Simulation summary

With ωB97X-D3(BJ), we obtain for gaseous MoF5(OH)⁺ (doublet, cation of: pentafluoro(hydroxo)molybdenum) a Hirshfeld charge on the Mo atom of 1.26 e, a least positive Hirshfeld charge on one F atom of -0.11 e, a most positive Hirshfeld charge on one F atom of -0.06 e, a Hirshfeld charge on the hydroxo ligand of 0.27 e, a Hirshfeld spin population on the Mo atom of 0.01 and a lowest Hirshfeld spin population on one F atom of -0.01.
With ωB97X-D3(BJ), we obtain for gaseous MoI4⁻ (quartet, anion of: molybdenum tetraiodide) a Hirshfeld charge on the Mo atom of 0.27 e, a least positive Hirshfeld charge on one I atom of -0.35 e, a most positive Hirshfeld charge on one I atom of -0.29 e, a Hirshfeld spin population on the Mo atom of 2.46, a lowest Hirshfeld spin population on one I atom of 0.13 and a highest Hirshfeld spin population on one I atom of 0.14.
Calculations on gaseous MoCl3(NH2)⁻ (quartet, anion of: amidotrichloromolybdenum) with ωB97X-D3(BJ) yield a Hirshfeld charge on the Mo atom of 0.43 e, a least positive Hirshfeld charge on one Cl atom of -0.43 e, a most positive Hirshfeld charge on one Cl atom of -0.38 e, a Hirshfeld charge on the amido ligand of -0.20 e, a Hirshfeld spin population on the Mo atom of 2.57 and a lowest Hirshfeld spin population on one Cl atom of 0.10.
With ωB97X-D3(BJ), we obtain for gaseous MoBr2(CO)3 (name: dibromotricarbonylmolybdenum) (remark: a ground state's spin is unsure) a Hirshfeld charge on the Mo atom of 0.41 e, a least positive Hirshfeld charge on one Br atom of -0.20 e, a most positive Hirshfeld charge on one Br atom of -0.17 e, a least positive Hirshfeld charge on one carbonyl ligand of -0.02 e and a most positive Hirshfeld charge on one carbonyl ligand of -0.01 e.
Calculations on gaseous MoCpH(CO) (name: carbonyl(cyclopentadienyl)hydridomolybdenum) with ωB97X-D3(BJ) yield a Hirshfeld charge on the Mo atom of 0.42 e, a Hirshfeld charge on the cyclopentadienyl ligand of -0.07 e, a Hirshfeld charge on the lone H on the central Mo of -0.12 e and a Hirshfeld charge on the carbonyl ligand of -0.23 e.
Calculations on gaseous MoF5(NHtBu)⁺ (doublet, cation of: (tert-butylamido)pentafluoromolybdenum) with ωB97X-D3(BJ) (remark: the ion is at best metastable) yield a Hirshfeld charge on the Mo atom of 1.20 e, a least positive Hirshfeld charge on one F atom of -0.14 e, a most positive Hirshfeld charge on one F atom of -0.11 e, a Hirshfeld charge on the tert-butylamido ligand of 0.45 e, a Hirshfeld spin population on the Mo atom of 0.01 and a lowest Hirshfeld spin population on one F atom of -0.01.
Calculations on gaseous Mo(PhEt)(CO)3 (name: tricarbonyl(ethylbenzene)molybdenum) with ωB97X-D3(BJ) yield a Hirshfeld charge on the Mo atom of 0.24 e, a Hirshfeld charge on the ethylbenzene ligand of 0.15 e and a Hirshfeld charge on each carbonyl ligand of -0.13 e.
With ωB97X-D3(BJ), we obtain for gaseous Mo(tBu)F5 (name: (tert-butyl)pentafluoromolybdenum) a Hirshfeld charge on the Mo atom of 1.02 e, a Hirshfeld charge on the tert-butyl ligand of 0.06 e, a least positive Hirshfeld charge on one F atom of -0.24 e and a most positive Hirshfeld charge on one F atom of -0.19 e.